First-principles data

| formula | space group | case | method | result | lab value |
|---|---|---|---|---|---|
| rhodium (Rh) | R3m, #160 | - | r²SCAN | theoretical density 12.10 g/cc; E_hull (compound itself excluded from the hull) 86 meV/atom; cohesive energy (E_coh) 5.35 eV atom⁻¹; D(EF) 1.30 per eV per atom | Rh (Fm-3m): density 12.41 g/cm³ (at STP), cohesive energy 138 kcal/mol (298 K) |
| NaLa4Pd15H | R3m | no spin | r²SCAN | theoretical density 9.95 g/cc; cohesive energy (E_coh) 4.50 eV atom⁻¹; D(EF) 0.272 per eV per atom | - |
| CsIn2AsSe2 | P-4m2 | - | r2SCAN+rVV10 | theoretical density 5.28 g/cc; E_hull (compound itself excluded from the hull) 34 meV/atom; cohesive energy (E_coh) 3.28 eV atom⁻¹ | - |
| Mg6Cu6Be | R-3m, #166 | - | r²SCAN | theoretical density 4.64 g/cc; cohesive energy (E_coh) 2.97 eV atom⁻¹; D(EF) 0.311 per eV per atom | - |
| Ni2VRe2SbO14 | P3 | - | r2SCAN+U+rVV10 | theoretical density 5.81 g/cc; E_hull (compound itself excluded from the hull) 73 meV/atom | - |
| NiGa2 | I4/mmm | - | r²SCAN | theoretical density 7.54 g/cc; E_hull (compound itself excluded from the hull) 16 meV/atom; cohesive energy (E_coh) 3.79 eV atom⁻¹; D(EF) 0.29 per eV per atom | - |
| Mn2Fe3Ga3 | Pmmm | - | r²SCAN | theoretical density 7.80 g/cc; E_hull (compound itself excluded from the hull) 48 meV/atom; cohesive energy (E_coh) 3.75 eV atom⁻¹; D(EF) 0.52 per eV per atom | - |
| Ba4NiFeMo2O12 | P4/mmm, #123 | - | r²SCAN | theoretical density 6.64 g/cc; E_hull (compound itself excluded from the hull) 13 meV/atom; cohesive energy (E_coh) 5.68 eV atom⁻¹; D(EF) 0.21 per eV per atom | - |
| In2GaAs3 | P3m1, #156 | - | r2SCAN+rVV10 | theoretical density 5.52 g/cc; E_hull (compound itself excluded from the hull) 29 meV/atom; cohesive energy (E_coh) 3.28 eV atom⁻¹ | - |
| LaPd2Ga3 | P6/mmm, #191 | - | r²SCAN | theoretical density 8.47 g/cc; E_hull (compound itself excluded from the hull) 19 meV/atom; cohesive energy (E_coh) 4.24 eV atom⁻¹; D(EF) 0.38 per eV per atom | - |
| Zr9Pb2C8 | P-3m1, #164 | - | r²SCAN | theoretical density 7.65 g/cc; E_hull (compound itself excluded from the hull) 33 meV/atom; cohesive energy (E_coh) 7.08 eV atom⁻¹; D(EF) 0.31 per eV per atom | - |
| AgAlS2 | R-3m | - | r2SCAN+rVV10 | theoretical density 4.26 g/cc; E_hull (compound itself excluded from the hull) 47 meV/atom; cohesive energy (E_coh) 4.12 eV atom⁻¹ | AgAlS2 (chalcopyrite, I-42d): density 3.94 g/cm³ |